Calculated properties

HSE06 run on tetragonal LaMn₂Al₂C in P4/mmm, #123, neutral La-site vacancy (V_La), 24 atoms/cell finished: density of states within about 0.4 eV of the Fermi level = 0.388 states/eV per atom, spin polarisation near the Fermi level = -19.25 %, largest spin moment on one atom = 3.083 μB
r²SCAN run on trigonal Mg₂Cd₃HgTe₆ in P3m1, #156, Al substitutional on Hg (Al_Hg), substitution level 1/4 finished: calculated widest gap near the Fermi level = 0.934 eV, calculated gap between filled and empty levels = 0.000 eV
HISS run on tetragonal Pd₈In in I4/mmm, #139 finished: calculated band gap = 0.00 eV
MVS run on CdClI in P21/m, sheet, 1 layer finished: ionization potential = 7.09 eV
HSE06 run on tetragonal Mg₄RhNi in P4/mmm, #123 finished: density of states within about 0.4 eV of the Fermi level = 0.324 states/eV per atom
PBEsol run on (001) orthorhombic PtSi surface in Pnma, #62, film 5.9 angstroms in thickness finished: density of states within about 0.2 eV of the Fermi level = 0.547 states/eV per atom
MACE-MPA-0 (machine-learned potential) run on tetragonal BaFeSi₃ in I4mm, #107 finished: formation energy = -0.25 eV per atom
r²SCAN run on (11-20) rhombohedral KOsF₆ surface in R-3, #148, film 11.3 angstroms in thickness finished: ionization potential = 7.93 eV
LDA run on BaRu2As2, (101) film, about 8 Å thick (on the ordered crystal's own axes), with Bi for the outermost As finished: density of states within about 0.2 eV of the Fermi level = 0.983 states/eV per atom
HSE06 run on Cr2SbTe6 in P-31m, (11-20) surface, 3.5 Å film (remark: not the ground state; doubtful) finished: spin polarisation near the Fermi level = 99.35 %
HISS+SOC run on HgP2 in Cm, (11-20) surface, 6.7 Å film finished: electron affinity = 5.03 eV
PBEsol run on (010) monoclinic K₂BaCd₂Te₄ surface in C2/m, #12, film 4.6 angstroms in thickness finished: calculated smallest direct gap = 1.842 eV